DFT results

1. Mg3HgSe4 [Pmn21], Cd substituting for Hg, 1 in 4: DFT (LDA) (remark: doubtful: it includes the strain energy of another functional's geometry) substitution energy -0.7 eV
2. RbLiAg2Br4 [I222], neutral Ag vacancy, relative to the pure elements, supercell of 32 atoms: MS0 (remark: doubtful: it includes the strain energy of another functional's geometry) defect formation energy 0.6 eV
3. Ba3Fe2O5Te [P4/mmm], N substituting for O (site 2 of 2), 1 in 15: r2SCAN+rVV10 (remark: not the ground state) net spin moment of the cell 28.75 μB, largest spin moment on one atom 3.849 μB
4. Ti2NiAs [P21/m], (0 1 0) surface plane, 3.6 Å thick film: DFT (r2SCAN) work function 3.9 eV
5. Hf3ZrIn3 [P63/m], neutral B in an interstitial position, relative to the pure elements, supercell of 28 atoms: rev-vdW-DF2 (remark: doubtful: it includes the strain energy of another functional's geometry) defect formation energy -1.6 eV
6. PdSe [P42/m], substitutional Y on the Pd site (site 1 of 3), 1/16 substitution: GAM substitution energy -2.5 eV
7. Zr2MoCu [Fm-3m], V substituting for Mo, 1 in 8: hybrid DFT (HSE06) (remark: doubtful) substitution energy -0.4 eV
8. Zn2Ga3Al6 [R-3m], neutral Ga vacancy (site 1 of 2), relative to the pure elements, supercell of 44 atoms: r2SCAN+D3(BJ) defect formation energy 0.2 eV
9. TiAuAl [P63/mmc], (11-20) surface plane, 4.4 Å thick film: PBEsol+DMFT largest lasting moment of a d shell in the paramagnet 0.471 μB, largest instantaneous moment of a d shell 1.712 μB, mass enhancement of the quasiparticles 1.337
10. Nb3V3IrAu [R3]: DFT (r2SCAN) volume 16 Å³ per atom
11. Ag2Te3 [Immm], (0 1 0) surface plane, 4.3 Å thick film: hybrid DFT (HSE06) (remark: doubtful: it includes the strain energy of another functional's geometry) surface energy 0.4 J/m²
12. CaAg6Al6 [C2/m], neutral Ag vacancy (site 2 of 3), relative to the pure elements, supercell of 26 atoms: hybrid DFT (HSE06) (remark: doubtful: it includes the strain energy of another functional's geometry) defect formation energy 0.9 eV